{"formula": "tetragonal ZrSiO₄ (zirconium(IV) silicate)", "sg": "#141", "case": "yttrium-hydrogen pair (Y_Zr–Hᵢ), charge -1, spin 1/2, about C1 symmetry, nucleus: H with 1 O at 0.98 Å and 1 Zr at 2.55 Å, part of the defect, 2.55 Å from the atom with the most spin", "xc": "HSE06 hybrid DFT", "remark": "this charge is never the stable one", "principal ¹H hyperfine value (smallest in size) [MHz]": 0.99, "principal ¹H hyperfine value (middle in size) [MHz]": 3.21, "principal ¹H hyperfine value (largest in size) [MHz]": 16.1}